Simulation summary

Q: What does transition-state theory on ωB97M-V//r2SCAN+rVV10 give for the reaction OctSH → C8H17S* + H* (by S-H scission, opening one of the surface's Si-O bonds; OctSH = 1-octanethiol) on amorphous SiO$_2$ with 4.1 OH/nm² (surface cell area 2.90 nm², p = 10 Pa) (remark: r2SCAN+rVV10 missed its lab check on sticking probabilities; a lower path may exist; one patch of a glass that a learned potential made; the product can fall back, so it assumes a further step that takes 1 s; the slab has a lower form; with estimated vibrations)?
A: The log10 of the net rate per site in s⁻¹, ignoring competing reactions (150 °C) is -13.6, the log10 of the net rate per site in s⁻¹, ignoring competing reactions (250 °C) is -12.3, the log10 of the net rate per site in s⁻¹, ignoring competing reactions (350 °C) is -12.7 and the log10 of the net rate per site in s⁻¹, ignoring competing reactions (450 °C) is -13.1.

Task: estimate the transition-state theory on optB88-vdW//r2SCAN+rVV10 result for the reaction O-[C3H9Si]* + Ru(EtCp)2 → O-Ru(EtCp)* + [C3H9Si]EtCp (Ru(EtCp)2 = bis(ethylcyclopentadienyl)ruthenium) at a full inhibitor layer of (dimethylamino)trimethylsilane (bound by SiMe3(NMe2) + H* → SiC3H9* + C2H7N; 2.0 per nm²) on beta-Si$_3$N$_4$ (0001) with 6.0 OH and 6.0 NH groups per nm² (surface cell area 1.50 nm², p = 10 Pa) (remark: not checked against measurements; from a constrained structure, not a true saddle; the final products' energy is unknown; the slab has a lower form; with estimated vibrations).
Answer: log10 of the net rate per site in s⁻¹, ignoring competing reactions (150 °C) -54.2, log10 of the net rate per site in s⁻¹, ignoring competing reactions (250 °C) -44.0 and log10 of the net rate per site in s⁻¹, ignoring competing reactions (350 °C) -37.2

Task: estimate the transition-state theory on rev-vdW-DF2//r2SCAN+rVV10 result for the reaction O-H* + HfCp(OMe)3 → O-Hf(OMe)3* + CpH (HfCp(OMe)3 = (cyclopentadienyl)trimethoxohafnium) on amorphous Al$_2$O$_3$ with 7.2 OH/nm² (surface cell area 1.11 nm², p = 10 Pa) (remark: this method missed its lab check on sticking probabilities; a higher saddle may lie on the way; a lower path may exist; crowded by its periodic images; one patch of a glass that a learned potential made; other bonds change too; the slab has a lower form; with estimated vibrations).
Answer: log10 of the net rate per site in s⁻¹, ignoring competing reactions (150 °C) 0.2, log10 of the net rate per site in s⁻¹, ignoring competing reactions (250 °C) -0.9, log10 of the net rate per site in s⁻¹, ignoring competing reactions (350 °C) -1.7 and log10 of the net rate per site in s⁻¹, ignoring competing reactions (450 °C) -2.2

Task: estimate the transition-state theory on r2SCAN+rVV10 result for the reaction Hf(NMe2)4 → Hf(NMe2)3* + NMe2* (Hf(NMe2)4 = tetrakis(dimethylamido)hafnium) at a full inhibitor layer of butylphosphonic acid (bound by BuPO3H2 → PC4H10O3* + ½ H2; 5.7 per nm²) on bare Ru(0001) slab (surface cell area 1.57 nm², p = 10 Pa) (remark: not checked against measurements; a structure isn't fully relaxed; a surface atom is drawn up, over an unknown barrier; from a constrained structure, not a true saddle; the final products' energy is unknown; the reference layer relaxed to a lower form; with estimated vibrations).
Answer: log10 of the net rate per site in s⁻¹, ignoring competing reactions (150 °C) -77.2, log10 of the net rate per site in s⁻¹, ignoring competing reactions (250 °C) -63.7 and log10 of the net rate per site in s⁻¹, ignoring competing reactions (350 °C) -54.5

Task: estimate the transition-state theory on rev-vdW-DF2//r2SCAN+rVV10 result for the reaction [C4H9O3P]H* + HfCl4 → [C4H9O3P]HfCl3* + HCl at a full inhibitor layer of butylphosphonic acid (bound by BuPO3H2 + H* → PC4H10O3* + H2; 5.1 per nm²), less one molecule per cell, on Si(100)-(2×1):H with one H per dimer atom (surface cell area 1.18 nm², p = 10 Pa) (remark: not checked against measurements; from a constrained structure, not a true saddle; the products lie above the transition state; with estimated vibrations).
Answer: log10 of the net rate per site in s⁻¹, ignoring competing reactions (150 °C) -4.2, log10 of the net rate per site in s⁻¹, ignoring competing reactions (250 °C) -3.4 and log10 of the net rate per site in s⁻¹, ignoring competing reactions (350 °C) -2.9

Q: What does transition-state theory on rev-vdW-DF2//r2SCAN+rVV10 give for the reaction pyrrole → C4H4N* + H* (by C-H scission, on the surface's metal atoms) on bare TiN(100) (1.16 nm² cell, gas at 10 Pa) (remark: this method missed its lab check on sticking probabilities; assumes that the H is carried off; with estimated vibrations)?
A: The log10 of the net rate per site in s⁻¹, ignoring competing reactions (150 °C) is -10.8, the log10 of the net rate per site in s⁻¹, ignoring competing reactions (250 °C) is -8.6, the log10 of the net rate per site in s⁻¹, ignoring competing reactions (350 °C) is -7.1 and the log10 of the net rate per site in s⁻¹, ignoring competing reactions (450 °C) is -5.9.

Q: What does transition-state theory on r2SCAN+rVV10 give for the reaction C6H12BO3* + H* → C6H13BO3 at a full inhibitor layer of pinacolborane (bound by HBpin + H* → BC6H12O2* + H2; 3.3 per nm²) on amorphous HfO$_2$ with 6.7 OH/nm² (surface cell area 1.19 nm²) (remark: this method missed its lab check on layers' densities and losses; one patch of a glass that a learned potential made; the loss may only thin the layer)?
A: The log10 of the net rate per site in s⁻¹, ignoring competing reactions (150 °C) is -7.2, the log10 of the net rate per site in s⁻¹, ignoring competing reactions (250 °C) is -2.3, the log10 of the net rate per site in s⁻¹, ignoring competing reactions (350 °C) is 0.9 and the log10 of the net rate per site in s⁻¹, ignoring competing reactions (450 °C) is 3.3.

Task: estimate the transition-state theory on rev-vdW-DF2//r2SCAN+rVV10 result for the reaction Ru(EtCp)(dmpd) → C14H19Ru* + H* (by C-H scission; Ru(EtCp)(dmpd) = (2,4-dimethylpentadienyl)(ethylcyclopentadienyl)ruthenium) on bare W(110) slab (surface cell area 1.13 nm², p = 10 Pa) (remark: this method missed its lab check on sticking probabilities; crowded by its periodic images; from a constrained structure, not a true saddle; other bonds change too; the adsorbed molecule has a nearly broken bond; with estimated vibrations).
Answer: log10 of the net rate per site in s⁻¹, ignoring competing reactions (150 °C) -10.1, log10 of the net rate per site in s⁻¹, ignoring competing reactions (250 °C) -5.4, log10 of the net rate per site in s⁻¹, ignoring competing reactions (350 °C) -2.2 and log10 of the net rate per site in s⁻¹, ignoring competing reactions (450 °C) 0.1

Q: What does transition-state theory on ωB97M-V//r2SCAN+rVV10 give for the reaction O-H* + MoO2Cl2 → O-MoO2Cl* + HCl on a-WO$_3$ with 4.1 OH/nm² (W native oxide model) (surface cell area 1.46 nm², p = 10 Pa) (remark: r2SCAN+rVV10 missed its lab check on sticking probabilities; a lower path may exist; one patch of a glass that a learned potential made; other bonds change too)?
A: The log10 of the net rate per site in s⁻¹, ignoring competing reactions (150 °C) is 1.7, the log10 of the net rate per site in s⁻¹, ignoring competing reactions (250 °C) is 1.2, the log10 of the net rate per site in s⁻¹, ignoring competing reactions (350 °C) is 0.8 and the log10 of the net rate per site in s⁻¹, ignoring competing reactions (450 °C) is 0.6.

Task: estimate the transition-state theory on rev-vdW-DF2//r2SCAN+rVV10 result for the reaction [C11H19O2]* + Hf(NMe2)4 → NMe2* + [C11H19O2]Hf(NMe2)3* (Hf(NMe2)4 = tetrakis(dimethylamido)hafnium) at a full inhibitor layer of 2,2,6,6-tetramethyl-3,5-heptanedione (enol) (bound by Hthd → C11H19O2* + ½ H2; 1.3 per nm²) on bare Cu(111) (1.48 nm² cell, gas at 10 Pa) (remark: not checked against measurements; a product has no bond to the surface, and might desorb; an unconfirmed saddle; the product can fall back, so it assumes a further step that takes 1 s; with estimated vibrations).
Answer: log10 of the net rate per site in s⁻¹, ignoring competing reactions (150 °C) 3.3, log10 of the net rate per site in s⁻¹, ignoring competing reactions (250 °C) -0.8 and log10 of the net rate per site in s⁻¹, ignoring competing reactions (350 °C) -3.6

Task: estimate the transition-state theory on optB88-vdW//r2SCAN+rVV10 result for the reaction MoO2(acac)2 → C10H13MoO6* + H* (by C-H scission; MoO2(acac)2 = bis(acetylacetonato)dioxomolybdenum) at a full inhibitor layer of aniline (bound by aniline → C6H6N* + ½ H2; 2.6 per nm²) on bare Mo(110) slab (surface cell area 1.54 nm², p = 10 Pa) (remark: not checked against measurements; a product has no bond to the surface, and might desorb; assumes that the H is carried off; with estimated vibrations).
Answer: log10 of the net rate per site in s⁻¹, ignoring competing reactions (150 °C) -7.1, log10 of the net rate per site in s⁻¹, ignoring competing reactions (250 °C) -6.5 and log10 of the net rate per site in s⁻¹, ignoring competing reactions (350 °C) -6.3

Q: What does transition-state theory on r2SCAN+rVV10 give for the reaction [C4H9S]* + Hf(NMe2)4 → NMe2* + [C4H9S]Hf(NMe2)3 (Hf(NMe2)4 = tetrakis(dimethylamido)hafnium) at a full inhibitor layer of butanethiol (bound by BuSH → C4H9S* + H*; 5.1 per nm²), less one molecule per cell, on clean C54-TiSi$_2$(001) surface (surface cell area 1.57 nm², p = 10 Pa) (remark: not checked against measurements; from a constrained structure, not a true saddle; the slab has a lower form; the true top may be higher; with estimated vibrations)?
A: The log10 of the net rate per site in s⁻¹, ignoring competing reactions (150 °C) is -24.9, the log10 of the net rate per site in s⁻¹, ignoring competing reactions (250 °C) is -21.5 and the log10 of the net rate per site in s⁻¹, ignoring competing reactions (350 °C) is -19.2.

Task: estimate the transition-state theory on optB88-vdW//r2SCAN+rVV10 result for the reaction Ru(dmbd)(CO)2* + H2 → Ru(dmbd)(CO)(H2)* + CO on amorphous TiO2 with 4.1 OH per nm², carrying the product of Ru(dmbd)(CO)3 → Ru(dmbd)(CO)2* + CO (1.46 nm² cell, gas at 10 Pa) (remark: not checked against measurements; one patch of a glass that a learned potential made; the ligand could probably leave far faster unaided; with estimated vibrations).
Answer: log10 of the net rate per site in s⁻¹, ignoring competing reactions (150 °C) -12.9, log10 of the net rate per site in s⁻¹, ignoring competing reactions (250 °C) -9.4, log10 of the net rate per site in s⁻¹, ignoring competing reactions (350 °C) -7.0 and log10 of the net rate per site in s⁻¹, ignoring competing reactions (450 °C) -5.3